Simulation summary

compound, symmetry, case, functional, remark, lattice thermal conductivity at 300 K for a defect concentration of 1 × 10¹⁷ cm⁻³ [W/m·K], "k_L (300 K, defect conc. 1e18 cm⁻³) [W/m·K]", 300 K lattice thermal conductivity at a defect density of 1E19 cm-3 [W/m·K], lattice thermal conductivity (LTC) with 1 × 10^20 defects/cm^3 at T = 300 K [W/m·K]
C, Fd-3m, "Mo on C's site, neutral, 2 unpaired electrons", HSE06 (partly with r2SCAN force constants) + T-matrix and Boltzmann transport, "the same calculation in r2SCAN missed its lab check; leaves out scattering by the defect's spin or reorientation; from a small supercell, whose images affect the defect strongly", 2580, 2390, 1600, 510